Simulation summary

compound; system; method; remark; Arrhenius activation energy of the reaction from the adsorbed state (250 °C) [eV]; log10 of the rate constant of the reaction from the adsorbed state in s⁻¹ (250 °C); log10 of the reverse rate constant in s⁻¹ (250 °C); Arrhenius activation energy of desorption of the gaseous product (250 °C) [eV]; log10 of the rate constant of desorption of the gaseous product in s⁻¹ (250 °C); log10 of the reaction probability per collision (250 °C)
a-SiO2 (4.1 OH/nm²); "reaction O-H* + HfCpCl3 → O-Hf(C5H5)Cl2* + HCl (HfCpCl3 = trichloro(cyclopentadienyl)hafnium) at a full inhibitor layer of acetic acid (bound by AcOH + OH* → C2H3O2* + H2O; 3.4 per nm²), less one molecule per cell,, 1.45 nm² surface unit cell, gas-phase pressure of 10 Pa"; transition-state theory on optB88-vdW//r2SCAN+rVV10; "not checked against measurements; one patch of a glass that a learned potential made; the slab has a lower form; with estimated vibrations"; 0.54; 7.9; 11.0; 0.28; 11.8; -0.7